Simulation summary

According to r2SCAN meta-GGA, Co at the coincidence interface of Ir(111) with Si-terminated 3C-SiC(111) (most stable site, one solute atom per 0.77 nm², matched at 4:3 surface cells, rotated by 30°, SiC strained by 1.9% and 1.9%) (remark: an idealized interface, with no sites tried inside the SiC) has a shortest Co-Ir distance from the solute of 2.63 angstrom, a shortest Co-C distance from the solute of 2.85 angstrom, a shortest Co-Si distance from the solute of 2.98 angstrom, a Bader charge of solute Co of 0.60 e, a Hirshfeld-projected local moment on the Co impurity atom of 1.99 μB and a volume of the Voronoi polyhedron around the Co solute of 14.6 Å³. At the r2SCAN meta-GGA level, Co at the Ir(111)/TiN(111) coincidence interface with Ti-terminated TiN (most stable site, one solute atom per 1.02 nm², matched at 16:13 surface cells, rotated by 13.9°, TiN strained by 0.8% and 0.8%) (remark: an idealized interface, with no sites tried inside the TiN) shows a shortest Co-Ir distance from the solute of 2.63 angstrom, a Bader charge of solute Co of 0.57 e, a Hirshfeld-projected local moment on the Co impurity atom of 1.87 μB and a volume of the Voronoi polyhedron around the Co solute of 13.7 Å³. At the r2SCAN meta-GGA level, Co at the Σ5 symmetric tilt grain boundary on the (310) plane with [001] tilt axis in fcc Ir (most stable site, one solute atom per 0.94 nm²) shows a shortest Co-Ir distance from the solute of 2.45 angstrom, a Bader charge of solute Co of 0.56 e, a Hirshfeld-projected local moment on the Co impurity atom of 1.94 μB and a volume of the Voronoi polyhedron around the Co solute of 14.3 Å³.